First-principles data

Compound; Symmetry; Theory; Remark; ΔE_f [eV per atom]
Y2ZnGa; Amm2; PBEsol; -; -0.50
Sc2InAlN4; R-3m, no. 166; PBEsol; -; -1.27
ordered Cd0.5Zn0.5Te; P-4m2, no. 115; vdW-DF-C09; -; -0.27
ScBi2S4Br; C2/m, no. 12; PBEsol; doubtful: it relaxed to a cell whose proportions differ from the given one's by over 8%; -0.99
PbGe3; C2/m, no. 12; r2SCAN; -; 0.18
LiMgInO3; Imm2, no. 44; r2SCAN; -; -2.33
BaNa2Mg; Fm-3m, no. 225; vdW-DF3-opt2; -; 0.05
TaMnRh2; P4/mmm, no. 123; BEEF-vdW; doubtful; -0.43